Calculated properties

We ran HSE06 on substitutional iridium on the niobium site in orthorhombic barium metaniobate (Pbam, #55) (1 in 8) and found that its a is 6.082 angstrom, its unit cell dimension b is 10.49 angstrom, its unit cell dimension c is 3.877 angstrom, its average nearest-neighbor distance at the 6-coordinate dopant site is 1.956 angstrom and its relative change in mean atomic volume is -0.553 %.
We ran PBEsol on rhombohedral Ti₃Ag₃S₈ (R3̄m, #166) and found that its ΔEf is -0.9 eV per atom.
When a slab model of the (100) surface of SrAl₂Te₄ (about 12 Å thick (on the ordered crystal's own axes)) is calculated with HSE06, the calculated band-gap energy is 2.5 eV.
When BaScCuTe3 (Cmcm) is calculated with r2SCAN, the electron effective mass m* is 0.58 mₑ.
We ran PBEsol on the rhombohedral Sc₄Pt₂Ag (0001) surface (R3̄m, #166) (14.8 Å film) and found that its workfunction is 2.8 eV.
We ran PET-OMAD-S (machine-learned potential) on the tetragonal Ti₅In₂Sb (100) surface (I4/mmm, #139) (6.2 Å film) and found that its surface energy per unit area is 1.4 J m-2.
When the tetragonal Mg₃VRh₄ (110) surface (P4/mmm, #123) (10.8 Å film) is calculated with HSE06, the magnetization M is 0.1 μB per atom.
We ran HSE06 on monoclinic CuAgAu₂Ga₄O₈ (C2/m, #12) and found that its volume is 12 Å^3/atom.
We ran optPBE-vdW on substitutional nitrogen on the phosphorus site in rhombohedral ordered ScP₀.₅As₀.₅ (R3̄m, #166) (1 in 13) (remark: doubtful: it includes the strain energy of another functional's geometry) and found that its substitution energy is 0.6 eV.
When a neutral cobalt-on-tin antisite in tetragonal CoPt₉Sn₂ (P4/mmm, #123) (24-atom cell) is calculated with BEEF-vdW (remark: not the ground state), the electronic DOS in a window of about ±0.4 eV centered on the Fermi energy is 0.971 states/eV per atom, the spin polarization near the Fermi level is -29.79 % and the highest spin magnetic moment among all atomic sites is 2.189 Bohr magnetons.
We ran HSE06 on hexagonal CaYPt₄Sn₂ (P6̄m2, #187) and found that its electronic DOS in a window of about ±0.2 eV centered on the Fermi energy is 0.411 states/eV per atom.
We ran PBEsol on a neutral missing magnesium atom (site 2 of 3) in tetragonal CaMg₆VO₈ (P4/mmm, #123) (32-atom cell) and found that its calculated E_gap (HOMO-LUMO) is 0.000 eV.